Q: What does transition-state theory on rev-vdW-DF2//r2SCAN+rVV10 (no better than guessing on published processes) give for the initial uptake of bis(ethylcyclopentadienyl)ruthenium after the inhibitor pentanenitrile (100 Pa; a full layer wherever it stays) on uncovered Ru(0001) compared with a SiOCH surrogate, methylated amorphous SiO2 carrying 2.8 Si-bound CH3 and 1.4 OH per nm² (p_precursor = 10 Pa) (remark: this method missed its lab check on sticking probabilities; first steps on ideal surfaces, not a film's selectivity; one patch of a glass that a learned potential made; the slab may have a lower form; this approach missed its lab check on selectivity; uptake on Ru(0001) is rough; uptake on SiOCH may be too high)?
A: The log10 of the uptake rate ratio of Ru(0001) to SiOCH at 250 °C is 11.8 and the log10 of the uptake rate ratio of Ru(0001) to SiOCH at 350 °C is 9.2.